Computed values

Formula, Space group, System, Method, Remark, Result
MgYPd4Sn2(11-20) slab, R-3m, 9.2 Å film, r2SCAN meta-GGA, doubtful, average DOS within approximately ±0.2 eV of the Fermi level 0.466 states/eV per atom
TaW4, I4/m, "(100) surface, 17.8 Å film", r2SCAN meta-GGA, -, average DOS within approximately ±0.2 eV of the Fermi level 0.556 states/eV per atom
MgAg2Cu, -, "film, in (100) orientation,, about 10 Å thick ({110} on the underlying tetragonal axes)", HSE06 hybrid DFT, -, average DOS within approximately ±0.2 eV of the Fermi level 0.290 states/eV per atom
Ti3Cr2N5(001) slab, Immm, 7.3 Å film, DFT (PBEsol), -, average DOS within approximately ±0.2 eV of the Fermi level 0.476 states/eV per atom; degree of spin polarisation around E_F 5.74 %; largest local magnetic moment (spin contribution) 1.841 μB
Fe4PtNi3(11-20) slab, R3m, 3.8 Å film, DFT (PBEsol), -, average DOS within approximately ±0.2 eV of the Fermi level 1.223 states/eV per atom
V5Cr4Zn(101) slab, P4/mmm, 11.4 Å film, HSE12s, -, average DOS within approximately ±0.2 eV of the Fermi level 0.588 states/eV per atom
Mn5Ni, P-62m, -, r2SCAN meta-GGA, -, average DOS within approximately ±0.2 eV of the Fermi level 1.244 states/eV per atom; polycrystalline shear modulus in the Voigt-Reuss-Hill approximation 110.1 GPa; E_Hill 294.6 GPa; c11 434.9 GPa; c12 279.1 GPa; c13 184.6 GPa
AgCu3(110) slab, P4/mmm, 3.8 Å film, HSE06 hybrid DFT, doubtful, average DOS within approximately ±0.2 eV of the Fermi level 0.208 states/eV per atom